First-principles data

SiH2I(ads) on Si-terminated t-WSi2(112) (O precoverage = 12.9 nm⁻²) (in-plane cell area 1.24 nm²) was studied in rev-vdW-DF2 (remark: the surface itself rearranges; may include a further rebuilding of the surface), where its shortest bond from adsorbate Si to surface Si equals 2.38 angstrom, its shortest adsorbate-to-substrate I–Si bond distance equals 2.82 angstrom, its silicon–hydrogen bond length in the adsorbate equals 1.49 angstrom and its silicon–iodine bond length in the adsorbate equals 2.53 angstrom.